Simulation summary

At the PET-OMat-S (machine-learned potential) level, orthorhombic HfCoIrSi2 [Cmme] (remark: without LO-TO splitting) shows an ω_max(Γ) of 528 cm^-1.

According to PBEsol, rhombohedral Ag2TaSbO6 [R-3] ([1-100]–[0001] shear strain: +3.6%) has an electron effective mass m* of 0.29 m_e.

At the LDA level, thortveitite-type Cd2As2O7 [C2/m] shows a hole effective mass (harmonic mean over directions) of 1.644 m_e.

At the r2SCAN level, monoclinic Ni2GeSi [P21/m] (external pressure of 6 GPa) shows a DOS at E_F of 0.238 states/eV per atom.

At the r2SCAN level, HfS2 [P21/c] shows a lowest Γ-point phonon frequency excluding acoustic modes (imaginary reported as negative) of 73.71 cm^-1.

According to PET-MAD-S 1.6 (machine-learned potential), Ag3Bi2ScSe6 [P-3m1] has a bulk modulus B of 61 GPa.

At the HSE06@PBE level, tetragonal HfZr3O8 [I-42m] (external pressure of 3 GPa) shows a theoretical direct band gap of 6.173 eV.

According to PBEsol, buetschliite (K2CaC2O6) (under uniaxial strain of +4.5% in the [1-100] direction) has a c-axis lattice parameter of 17.70 Å, a ρ_calc of 2.589 g/cc, an average nearest-neighbour interatomic distance of 1.663 Å, a minimum first-shell coordination distance d_min of O of 1.296 Å, a distance from O to its farthest first-shell neighbor of 1.299 Å and an average transverse strain of -1.298 %. In experiments on unstrained K2CaC2O6 (bütschliite, R-3m), a = 5.382, c = 18.156 Å and the density is 2.61 g/cm³ (X-ray density).

At the optB88-vdW level, monoclinic Li2GeS3 [Cc] shows a theoretical direct band gap of 2.243 eV.

At the SevenNet-0+D3(BJ) (machine-learned potential) level, Sn2PtS5Se [Cm] shows a G_H of 18.50 GPa, a polycrystalline Young's modulus (Hill) of 48.62 GPa and a ν_VRH of 0.314.

At the RPBE level, cubic LiAl2 [Fm-3m] shows an E_form of 0.20 eV/atom.

According to PBE, monoclinic SnGeSi4N8 [Pm] ((001) biaxial strain, ε = -1%) has an electron effective mass m* of 0.44 m_e.

According to PET-OMat-S+D3(BJ) (machine-learned potential), rhombohedral Ga2TeSe [R3m] has a lowest Γ-point phonon frequency excluding acoustic modes (imaginary reported as negative) of 44.59 cm^-1.

At the PBEsol level, FeNi2O3 [P-3m1] (-0.8% biaxial strain in the (10-10) plane) (remark: not the ground state) shows a N(E) within ~0.2 eV of E_F of 1.007 states/eV per atom, a spin polarisation near the Fermi level of -37.00 %, a maximum local spin moment of 3.489 μ_B, an E(ε) − E(0) of 0.686 meV atom⁻¹ and a mean in-plane stress σ_∥ (positive = tensile) of -1.190 GPa.

At the MACE-MPA-0+D3(BJ) (machine-learned potential) level, rhombohedral CdInAlO4 [R3m] shows an E_form of -2.09 eV/atom.

At the SevenNet-l3i5 (machine-learned potential) level, tetragonal CuCoNi [I4mm] shows a lowest Γ-point phonon frequency excluding acoustic modes (imaginary reported as negative) of 156.5 cm^-1.

According to PBEsol, tetragonal RhCuAl2 [P4/mmm] has an E_form of -0.64 eV/atom.

According to revTPSS, rhombohedral BiFeO3 [R3m] has a net magnetic moment μ of 0.68 μB/atom. Measurements on BiFeO3 (perovskite) find a saturation moment per atom of 0.01 μB (in a saturating field, 5 K, weak ferromagnetism of canted antiferromagnet, epitaxial film, SQUID magnetometry).

At the revTPSS level, rhombohedral SnSi3 [R3m] (remark: doubtful: the gap is so narrow that the bands may be crossed or inverted) shows a theoretical direct band gap of 0.473 eV.

At the LDA level, orthorhombic BaSrRu2O6 [Imm2] ((001) biaxial strain, ε = +1%) (remark: doubtful) shows a N(E) within ~0.2 eV of E_F of 0.721 states/eV per atom.

According to PBEsol, rhombohedral MgGeN2 [R3m] ((0001) biaxial strain, ε = -0.8%) has a V/N of 11.8 Å^3/atom.

According to SevenNet-0 (machine-learned potential), trigonal Li3LaPBi [P3m1] has an elastic modulus C44 of 20.74 GPa, a ν_VRH of 0.305, an isotropic aggregate V_P of 3.821 km/s, a speed of sound (shear waves, polycrystal) of 2.022 km/s and a θ_D from the mean sound velocity of 242.9 K.

According to GLLB-SC, cubic perovskite SrSnO3 (at the lattice parameters of BaSnO3) has a theoretical E_g of 2.91 eV. In the lab, unstrained SrSnO3 (Pnma) shows a band gap of 4.16 eV.

At the MACE-MPA-0 (machine-learned potential) level, monoclinic Ti4AlN5 [C2/m] shows an E_form of -1.62 eV/atom.